Simulation summary

| Formula | Space group | Case | Functional | Result |
|---|---|---|---|---|
| IrPtRh2 | R-3m, rhombohedral | (10-10) surface plane, film thickness 7.8 Å | DFT (PBEsol) | vacuum work function 5.29 eV |
| Fe3Ni4Pd | Pmma, orthorhombic | cobalt dopant on an iron site (site 3 of 3), 1 out of 12 | DFT (r2SCAN) | substitution energy E_sub 0.24 eV |
| CuAlTe2 | Pm | sheet, 3 layers | r2SCAN+D3(BJ) | average nearest-neighbor distance 2.631 Å; height difference Δz between the highest and lowest atoms 15.98 Å; average layer-to-layer distance 6.293 Å |
| MgLaGa2Al | I-4m2 | (100) surface, 6.5 Å film | hybrid DFT (HSE06) | mean density of states in a window of roughly ±0.2 eV centred on E_F 0.601 states/eV per atom |